DFT results

Crystal & Symmetry & System & Theory & Remark & Result \\
\hline
IrPdSi$_{2}$ & Pmm2 & using the IrNiSi$_{2}$ cell parameters & r2SCAN & - & DOS within ~0.2 eV of E$_{F}$ 0.257 states/eV per atom; ⟨v$_{F}$⟩ 6.034 10⁵ m/s \\
PtSi & F-43m & - & PW91 & - & DOS within ~0.2 eV of E$_{F}$ 0.415 states/eV per atom; ⟨v$_{F}$⟩ 9.374 10⁵ m/s \\
Si$_{3}$C & P-4m2 & (001) biaxial strain, ε = +1.2% & GFN1-xTB (tight binding) & - & DOS within ~0.2 eV of E$_{F}$ 0.130 states/eV per atom; strain energy per atom 2.727 meV/atom; avg. in-plane stress (+ = tension) 2.348 GPa \\
Nb4PtZn & C2/m & - & LDA & - & DOS within ~0.2 eV of E$_{F}$ 0.867 states/eV per atom \\
WMoN & I41md & -1% uniaxial strain along [110] & PBEsol & - & DOS within ~0.2 eV of E$_{F}$ 0.635 states/eV per atom; strain energy per atom 1.616 meV/atom; σ$_{uniaxial}$ (tensile > 0) -4.150 GPa \\
Co$_{2}$NiSi$_{6}$ & P-3m1 & - & PBE & - & DOS within ~0.2 eV of E$_{F}$ 0.242 states/eV per atom \\
Mn$_{2}$InB$_{2}$ & Cmmm & shear strain of +1.8% between the [001] and [100] directions & LDA & - & DOS within ~0.2 eV of E$_{F}$ 0.750 states/eV per atom \\
Zn$_{5}$Ga & P-6m2 & uniaxial [1-100] strain of -4.5%, laterally clamped & WC & doubtful: the k-mesh, or the interpolation on it, may be too coarse & DOS within ~0.2 eV of E$_{F}$ 0.235 states/eV per atom \\